Calculated properties

crystal, space group, case, method, theoretical band gap [eV]
KNaLiSb, R3m, -, HSE06, 0.7
Te2Se, R3m, "under biaxial strain of +2.4% in the (0001) plane, other dimensions fixed", GW (G₀W₀@HSE06), 0.6